According to r²SCAN+rVV10//rev-vdW-DF2, cleavage of chlorine from surface-bound SiCl2, with SiCl and Cl both staying adsorbed, on Mo5Si3(110) terminated by silicon (remark: the same calculation in rev-vdW-DF2 missed its lab check) has an activation barrier from the adsorbed reactant of 0.87 eV and an energy of the transition state relative to the gas-phase reactant of -2.01 eV. At the PBE0-D3(BJ)/SMD//B3LYP-D4 level, the reaction of H3O⁺(aq) with the low-k SiOCH model cluster Si(OH)3-CH3 that hydrolyzes the Si–C bond (no added explicit waters, c(etchant) = 1 mol dm⁻³, adduct-free direct pathway) (remark: this method missed its lab check; a structure keeps a stray imaginary mode; with so few waters the barrier may be far off) shows a Gibbs energy barrier at 25 °C (largest rise from the reactants or any minimum reached first) of 127.0 kJ/mol and a log10 of the Eyring rate per bond in s⁻¹ (25 °C, 1 mol/L of etchant) of -9.5. According to r²SCAN+rVV10//rev-vdW-DF2, CH on Ir(100) (slab cell with a surface area of 1.19 nm²) has a mean formation energy per adsorbate (0.8 per nm², against CH4(g) and H2(g)) of 0.13 eV, a mean formation energy per adsorbate (3.4 per nm², against CH4(g) and H2(g)) of 0.13 eV, a mean formation energy per adsorbate (5.0 per nm², against CH4(g) and H2(g)) of 0.22 eV, a mean formation energy per adsorbate (6.7 per nm², against CH4(g) and H2(g)) of 0.28 eV, a mean formation energy per adsorbate (7.6 per nm², against CH4(g) and H2(g)) of 0.43 eV and a mean formation energy per adsorbate (8.4 per nm², against CH4(g) and H2(g)) of 0.55 eV. At the r²SCAN ΔSCF on r²SCAN+rVV10 geometries level, a surface Ga atom (bonded to 5 O; 1.7 Å below the adsorbate-free surface's top heavy atom) beside intact adsorbed hexafluoroacetylacetone (enol) on beta-Ga2O3 (010) (clean surface) (adsorption density 0.73 nm⁻²) (remark: its lab check passed, but had no case like this; the surface is metastable, as it has a lower form; at best metastable, as a reacted form is lower; a bond of the surface opens) shows a core-level Ga 2p3/2 binding-energy shift (relative to the substrate's own line) of 0.03 eV, an initial-state part of the Ga 2p3/2 shift (relative to the substrate's own line) of 0.02 eV and a final-state (screening) part of the Ga 2p3/2 shift (relative to the substrate's own line) of 0.01 eV. At the r²SCAN on HSE06 geometries level, Cr on Si's site in zinc-blende SiGe (F-43m) (an ordered alloy, charge 0, spin 1, about Td symmetry, nucleus: Ge with 3 Si at 2.39 Å and 1 Cr at 2.48 Å, 2.48 Å from the atom with the most spin, mean of 4 alike) (remark: may be spin-contaminated; the isotropic part lacks core polarization) shows an isotropic ⁷³Ge hyperfine coupling a of 30.0 MHz and an axial ⁷³Ge hyperfine coupling b (A∥ = a + 2b) of 4.35 MHz. According to r²SCAN+rVV10 on r²SCAN geometries, cleavage fracture on a (111) plane decorated with Bi_Rh substitutional defects in cubic elemental rhodium (Rh) (Fm-3m, cubic) (Bi areal density 4.0 nm⁻², i.e. 1 per 4 in-plane primitive cells, uncharged cell, interlayer spacing 2.19 Å at the cut) (remark: not checked against measurements) has a relaxed work of separation (both faces together) of 3.75 J/m². According to r²SCAN+rVV10//rev-vdW-DF2, atomic H adsorbed on Ru(10-15) precovered with 8.9 CO per nm² (1.35 nm² cell) (remark: the same calculation in rev-vdW-DF2 missed its lab check on clean surfaces; the search may have missed a lower arrangement of the layer) has a formation energy (against H2(g)) of -0.45 eV and a change in adsorption energy from the clean surface (positive if weaker) of 0.31 eV. According to r²SCAN+rVV10, monoclinic (P21/c) Hf0.5Zr0.5O2 with La on 9.38% of the cation sites and P on 9.38% of the cation sites (stress-free, one quasi-random Hf13Zr13La3P3O64 cell) (remark: not checked against measurements) has a Hill bulk modulus of 150 GPa and a Hill shear modulus of 53 GPa. At the rev-vdW-DF2 level, the band of the symmetric Ga-C stretch of CH3 bonded to Ga (mixed with the Ga-O stretch of O bonded to Ga and Si; motion of the slab's own bonds; 2 modes per cell) at the reacting site after the step O-H* + GaMe3 → O-GaMe2* + CH4 on α-cristobalite SiO2(101) with a single-silanol density of 4.9 nm⁻² (1.6 nm² per periodic cell) (remark: not checked against measurements; the product may have lower forms; less sure, as it couples to atoms that were held) shows an infrared intensity (per cell, field normal to the surface) of 13 km/mol. At the r²SCAN + T-matrix and Boltzmann transport level, Cr on In's site in zinc-blende InP (F-43m) (neutral, 3 unpaired electrons, 1e20 defects/cm³) (remark: this method missed its lab check; leaves out scattering by the defect's spin or reorientation; rough, as its electronic state depends on the k-points) shows a lattice thermal conductivity at 300 K (with only the defect's mass change) of 40.6 W/(m K) and a lattice thermal conductivity at 300 K (with only the defect's force-constant change) of 15.0 W/(m K). According to r²SCAN+rVV10, the etch step *In + *AsH2 + HBr(g) → *In-Br + AsH3(g) (HBr turning AsH2 into AsH3; once the site has reacted with 2 HBr) on bare InAs(110) (1.57 nm² cell) (remark: the saddle covers only a later part of the step) has a change in the cell's outward dipole (at the transition state, from the surface before the step) of 0.24 e Å. According to transition-state theory on PBEsol, an individual Y atom on the (0001) surface of Hf (remark: the same calculation in r2SCAN+rVV10 missed its lab check on barriers; only a scale, as the barrier is under 3 kT) has a rate per path of hopping in the easiest direction (25 °C) of 1.1e+11 s⁻¹, a rate per path of hopping in the easiest direction (100 °C) of 1.9e+11 s⁻¹, a rate per path of hopping in the easiest direction (250 °C) of 3.6e+11 s⁻¹ and a rate per path of hopping in the easiest direction (400 °C) of 5.2e+11 s⁻¹. At the r²SCAN level, a P dopant on an O site (P_{O}) in zinc monoxide (ZnO) (spin state with total moment 0 μB for defect charge +1 and 1 μB for defect charge 0) (remark: one charge is never the lowest (negative U); the spin is unsure; a lower electronic state was found; one vibration describes it poorly; such values missed their lab check) shows a Huang Rhys factor (charge +1, from the geometry of charge 0) of 10, an effective phonon energy (charge +1, along the +1/0 configuration coordinate) of 37 meV and an effective phonon energy (charge 0, along the +1/0 configuration coordinate) of 31 meV. At the r²SCAN level, a P–N defect pair (P_{N}–N_{i}) in gallium mononitride (GaN) (charge 0, Cs symmetry, local vibrational mode: the 3rd highest of 4, shared by the defect's N and P, in a phonon gap) (remark: its lab check passed, but had no case like this) shows a harmonic wavenumber of 390 cm-1 and a harmonic wavenumber (¹⁵N in place of ¹⁴N at the defect's N) of 384 cm-1. At the r²SCAN with semicore states level, an In atom (bonded to 4 O at 2.04 to 2.17 Å) in amorphous mixed oxide of indium, gallium and zinc in the atomic proportions 2:1:3 (pristine, quenched model 3) (remark: such values missed their lab check, which had only other elements; a learned potential made the glass) shows a quadrupole coupling C_Q of ¹¹⁵In of 200 MHz. At the PBEsol at r²SCAN's lattice level, a N–P defect pair (N_{O}–P_{Si}) in zircon-type ZrSiO4 (charge state -2, Cs symmetry) shows a bond length P-N (at the defect) of 1.577 Å.